DFT results

When the iridium zinc germanide Ir2ZnGe in Fm-3m, no. 225 (on the lattice of Ni2ZnGe) is calculated with r2SCAN meta-GGA, the electron-phonon coupling strength λ is 0.358 and the electron mean free path at room temperature is 32.94 nm. When the titanium manganese rhodium germanide TiMnRhGe in F-43m, no. 216 is calculated with DFT (PBEsol), the lowest Γ-point phonon frequency excluding acoustic modes (imaginary reported as negative) is 216.6 cm^-1. When ZnMg3S3Se in R3m is calculated with mTASK, the calculated bandgap is 4.27 eV. When VRu2Zn intermetallic in P4/mmm, no. 123 (-1% uniaxial strain along [110]) is calculated with HSE06 hybrid DFT, the lowest Γ-point phonon frequency excluding acoustic modes (imaginary reported as negative) is 88.75 cm^-1. We ran DFT (PBEsol) on Ir2RhZn intermetallic in Pmm2, no. 25 and found that its bulk modulus B_0 is 278 GPa. We ran r2SCAN meta-GGA on the lutetium niobium oxide LuNbO4 in F-43m, no. 216 and found that its lowest Γ-point phonon frequency excluding acoustic modes (imaginary reported as negative) is 47.62 cm^-1, its mean high-frequency relative permittivity is 2.264, its zero-frequency electronic refractive index (directional average) is 1.505 and its double refraction (n_e − n_o) is 0.000. When the gallium tin bismuth selenide Ga4SnBi2Se in I-42m, no. 121 is calculated with DFT-LDA, the lowest Γ-point phonon frequency excluding acoustic modes (imaginary reported as negative) is 42.24 cm^-1. When cubic BaFeO3 in Pm-3m (+1.2% biaxial strain in the (111) plane) is calculated with DFT (PBEsol), the lowest Γ-point phonon frequency excluding acoustic modes (imaginary reported as negative) is 153.2 cm^-1. We ran DFT-LDA on ordered AlP0.75As0.25 in Amm2, no. 38 and found that its enthalpy of formation is -0.60 eV/atom. When TiPtAu2 in P4/mmm is calculated with DFT (PBEsol), the lowest Γ-point phonon frequency excluding acoustic modes (imaginary reported as negative) is 68.71 cm^-1. We ran r2SCAN meta-GGA on B2Ga2Al3As7 in R3m, no. 160 and found that its average volume per atom is 20.3 Å^3/atom. We ran rVV10 on Sb6S3Se2Te4 in Cm, no. 8 and found that its enthalpy of formation is -0.21 eV/atom. We ran r2SCAN meta-GGA on MgZn5S2Se4 in Cm, no. 8 (-1% uniaxial strain along [001]) and found that its lattice parameter along the a axis is 20.66 Å, its cell parameter along the b axis is 3.982 Å, its c-axis length is 6.450 Å, its density ρ is 4.577 g/cm^3, its ⟨d_NN⟩ is 2.397 Å and its d_min(Se–first shell) is 2.436 Å. When the vanadium platinum boride V3PtB4 in Pmmm, no. 47 is calculated with BLYP (remark: doubtful: it includes the strain energy of another functional's geometry), the enthalpy of formation is -0.60 eV/atom. We ran AM05 on the strontium gold antimonide Sr2AuSb in Amm2, no. 38 and found that its enthalpy of formation is -0.83 eV/atom. We ran DFT (PBEsol) on Cs4OI2 in I4/mmm, no. 139 and found that its bulk modulus B_0 is 11 GPa.